Task: estimate the HSE06 + transition-state theory with a kT/h prefactor result for oxygen vacancy (V_O) close to the interface between amorphous La2O3 and amorphous SiO2 (0.5 Å into the amorphous La2O3 from interface 1, total charge 0, reaction: the O vacancy + H2 → 2 H on its cations) (remark: one path at one site in one model; not checked against measurements).
Answer: log10 of the backward rate constant in s⁻¹, including ZPE correction, at 125 °C 0.5 and log10 of the backward rate constant in s⁻¹, including ZPE correction, at 400 °C 5.8

Q: What does r2SCAN + transition-state theory with a kT/h prefactor give for an O vacancy near the interface of amorphous HfO2 on amorphous InGaZnO4 (5.6 Å into the amorphous HfO2 from interface 2, total charge +2, reaction: H in the O vacancy + H on a nearby anion → the vacancy + H2) (remark: one path at one site in one model; the H2 is bound to the site; an end point may not be fully relaxed; may include a change elsewhere in the stack; the path dips below its end; not checked against measurements)?
A: The log10 of the backward rate constant in s⁻¹, including ZPE correction, at 125 °C is 2.5 and the log10 of the backward rate constant in s⁻¹, including ZPE correction, at 400 °C is 7.0.

Q: What does HISS + transition-state theory with a kT/h prefactor give for an N DB with two Si back bonds near the Si2N2O/(001) Si interface (0.9 Å into the amorphous Si2N2O from interface 1, total charge +1, reaction: N-H + H in a bond of the channel → bare N + H2) (remark: one path at one site in one model; the atom ends bonded to another, not bare; a route with other bond changes is lower; an end point may not be fully relaxed; more than one step, with one saddle converged; not checked against measurements)?
A: The log10 of the backward rate constant in s⁻¹, including ZPE correction, at 125 °C is -2.5 and the log10 of the backward rate constant in s⁻¹, including ZPE correction, at 400 °C is 4.0.

Task: estimate the RPBE + transition-state theory with a kT/h prefactor result for a Si dangling bond (backed by two C and one N) near the interface of nitrided SiO2 on 4H-SiC(11-20) (0.6 Å into the 4H-SiC from interface 1, total charge 0, reaction: Si-F + H2O → Si-OH + HF) (remark: one path at one site in one model; an end point may not be fully relaxed; not checked against measurements).
Answer: log10 of the backward rate constant in s⁻¹, including ZPE correction, at 125 °C 9.5 and log10 of the backward rate constant in s⁻¹, including ZPE correction, at 400 °C 11.1

Task: estimate the HSE06 + transition-state theory with a kT/h prefactor result for an O vacancy near the interface of orthorhombic Hf0.5Zr0.5O2(100) on amorphous Al2O3 (0.0 Å into the amorphous Al2O3 from interface 1, total charge 0, reaction: among the atoms of the O vacancy + H2, a step that breaks Al-H and Al-H and forms Zr-H and Hf-H) (remark: one path at one site in one model; a more direct path may be much lower; a higher saddle may be missing; more than one step, with one saddle converged; the products have a lower arrangement; not checked against measurements).
Answer: log10 of the backward rate constant in s⁻¹, including ZPE correction, at 125 °C 1.4 and log10 of the backward rate constant in s⁻¹, including ZPE correction, at 400 °C 6.3

Task: estimate the HISS + transition-state theory with a kT/h prefactor result for oxygen vacancy (V_O) close to the interface between amorphous SiO2 and amorphous InGaZnO4 (0.8 Å into the amorphous InGaZnO4 from interface 1, total charge +2, reaction: among the atoms of H in the O vacancy + H on a nearby anion, a step that breaks In-O, Zn-O, Zn-O, O-H and Si-H and forms Ga-O, In-O, Zn-O, O-H and Si-H) (remark: one path at one site in one model; a more direct path may be much lower; an end point may not be fully relaxed; may include a change elsewhere in the stack; more than one step, with one saddle converged; not checked against measurements).
Answer: log10 of the backward rate constant in s⁻¹, including ZPE correction, at 125 °C -0.2 and log10 of the backward rate constant in s⁻¹, including ZPE correction, at 400 °C 5.4

Q: What does HISS + transition-state theory with a kT/h prefactor give for a Si dangling bond (backed by three Si, a model of the Pb1 centre) near the interface of Si4O5N2/Si(001) interface (1.0 Å into the Si from interface 2, total charge 0, reaction: Si-H → bare Si + H in a nearby bond) (remark: one path at one site in one model; the products have a lower arrangement; the same calculation in HSE06 missed its lab check)?
A: The log10 of the backward rate constant in s⁻¹, including ZPE correction, at 125 °C is 8.0 and the log10 of the backward rate constant in s⁻¹, including ZPE correction, at 400 °C is 10.2.

Task: estimate the RPBE + transition-state theory with a kT/h prefactor result for a regular Si-O bond near the interface of HfO2/SiO2 on Si0.75Ge0.25(001) strained to Si (0.5 Å into the amorphous SiO2 from interface 1, the upper (001) face of Si0.75Ge0.25 against SiO2, total charge 0, reaction: Si-O + H2 → Si-H + H-O) (remark: one path at one site in one model; may include a change elsewhere in the stack; not checked against measurements).
Answer: log10 of the backward rate constant in s⁻¹, including ZPE correction, at 125 °C 4.0 and log10 of the backward rate constant in s⁻¹, including ZPE correction, at 400 °C 7.9